At the GGA-PBEsol level, AgRhS<sub>2</sub> [P-3m1, No. 164] shows a Voigt–Reuss–Hill shear modulus of 12.36 GPa, a Hill-averaged Young's modulus of 35.82 GPa, a C<sub>11</sub> of 169.3 GPa, a C<sub>12</sub> of 95.71 GPa, a C<sub>13</sub> of 94.64 GPa and a C<sub>33</sub> of 143.5 GPa. At the GGA-PBEsol level, Cu2SiTe3 [Cmc21] shows a Voigt–Reuss–Hill shear modulus of 27.21 GPa, a Hill-averaged Young's modulus of 71.11 GPa, a ν<sub>VRH</sub> of 0.307, a longitudinal acoustic velocity (polycrystalline average) of 4.076 km/s and a transverse acoustic velocity v<sub>T</sub> in polycrystalline form of 2.153 km/s.